DFT results

- Cr2CuAgSbS6 (space group C2, No. 5): r²SCAN+rVV10 volume per atom 21.7 A^3/atom